At the a collision-limit estimate on r2SCAN-D4//PBE0-D3(BJ) level, the gas-phase reaction IrI4 → IrI3 + I (remark: not checked against measurements; a ground state's spin is unsure) shows an upper limit of log10 k∞ (k∞ in s⁻¹) at 200 °C of -2.1, an upper limit of log10 k∞ (k∞ in s⁻¹) at 300 °C of 1.2 and an upper limit of log10 k∞ (k∞ in s⁻¹) at 400 °C of 3.5.
According to a collision-limit estimate on PBE0-D3(BJ), the gas-phase reaction [GaI3]2 → 2 GaI3 (remark: not checked against measurements) has an upper limit of log10 k∞ (k∞ in s⁻¹) at 200 °C of 9.7, an upper limit of log10 k∞ (k∞ in s⁻¹) at 300 °C of 11.4 and an upper limit of log10 k∞ (k∞ in s⁻¹) at 400 °C of 12.6.